formula, case, method, remark, E_mix (reference: ZrSnN2Cl2 and HfSnN2Cl2 sheets of the same type) [meV/atom]
HfZrSn2N4Cl4, 2D sheet, HSE06 hybrid DFT, doubtful: it includes the strain energy of another functional's geometry, 0.184